DFT results

orthorhombic TiZrPb2O6 (space group #38); DFT (PBE); orientationally averaged effective hole mass (harmonic average): 0.571 mₑ
rutile (TiO2), sheared by +2.25% between the [100] and [001] axes; mBJ; orientationally averaged effective hole mass (harmonic average): 2.555 mₑ [experimental value: unstrained TiO2 (anatase, I41/amd): hole mass = 0.8 m_e (298 K)]